{"compound": "LaAl0.5Lu0.5O3/KTa0.75Nb0.25O3 on KTa0.75Nb0.25O3(001)", "method": "a dielectric-dependent hybrid + SOC", "remark": "the hole barrier from the first layer into the second missed its lab check", "VBO (LaAl0.5Lu0.5O3 − KTa0.75Nb0.25O3) [eV]": 0.059}
{"compound": "Al0.5625Ga0.4375N/In0.1875Al0.8125N on In0.125Al0.875N(10−10)", "method": "HSE06 + SOC", "remark": "this method failed a lab check: barrier for holes", "VBO (Al0.5625Ga0.4375N − In0.1875Al0.8125N) [eV]": -0.029}
{"compound": "In0.125Al0.4375Ga0.4375N/InAlN (18.75% In) (substrate: Mg0.1875Zn0.8125O(0001))", "method": "HSE06 + SOC", "remark": "this method failed a lab check: barrier for holes", "VBO (In0.125Al0.4375Ga0.4375N − In0.1875Al0.8125N) [eV]": 0.133}
{"compound": "In0.1875Al0.8125N/GaN on GaN(0001)", "method": "HSE06 + SOC", "remark": "this method failed a lab check: barrier for holes", "VBO (In0.1875Al0.8125N − GaN) [eV]": -0.379}
{"compound": "InGaSb (56.25% In)/In0.8125Al0.1875As0.3125Sb0.6875 (substrate: InAs0.625Sb0.375(110))", "method": "HSE06 + SOC", "VBO (In0.5625Ga0.4375Sb − In0.8125Al0.1875As0.3125Sb0.6875) [eV]": 0.246, "calculated band gap Eg of In0.5625Ga0.4375Sb [eV]": 0.250}
{"compound": "AlGaN (18.75% Al)/InAlN (18.75% In) (substrate: GaN(0001))", "method": "HSE06 + SOC", "remark": "this method failed a lab check: barrier for holes", "VBO (Al0.1875Ga0.8125N − In0.1875Al0.8125N) [eV]": 0.255}